DFT results

crystal, system, method, remark, "log10(k1/s⁻¹), forward step, T = 200 °C", "log10(k1/s⁻¹), forward step, T = 300 °C", "log10(k1/s⁻¹), forward step, T = 400 °C"
the reaction MoCl4* → MoCl3* + Cl* on Mo(110) precovered with 8.0 Cl per nm², 1.12 nm² cell, harmonic transition-state theory on rev-vdW-DF2, "this method missed its lab check on clean surfaces' barriers; the layer rearranges into a higher form than its reference, and a lower one may exist; an adsorbed state may be short-lived; the barrier may be far too high, as the path may not begin at the reactant's lowest pose; may be too fast, as any rise to the separated fragments isn't counted", 8.1, 8.9, 9.5